DFT results

compound & symmetry & system & functional & remark & result \\
\hline
niobium cobalt boride (NbCoB₂) & No. 62 & (010) surface plane, 7.9-Å-thick slab & rMS-RPBEl & doubtful: it includes the strain energy of another functional's geometry & surface energy γ 3.3 J/m² \\
Cd₂Cs₂SPo₂ & No. 12 & neutral S interstitial (Sᵢ), supercell size: 28 atoms & PBEsol & - & largest displacement magnitude among host-lattice atoms 0.527 Å \\